DFT results

The reaction [C2H3O2]* + MoF6 → F* + [C2H3O2]MoF5 at a full inhibitor layer of acetic acid (bound by AcOH + OH* → C2H3O2* + H2O; 3.4 per nm²), less one molecule per cell, on amorphous SiO₂ with 4.1×10¹⁴ OH/cm² (1.45 nm² periodic slab model) was studied in r²SCAN+rVV10 (remark: not checked against measurements; from a constrained structure, not a true saddle; one patch of a glass that a learned potential made; the slab has a lower form), where its transition-state energy (relative to the separated reactants) equals 0.32 eV and its activation barrier (from the adsorbed state) equals 0.73 eV.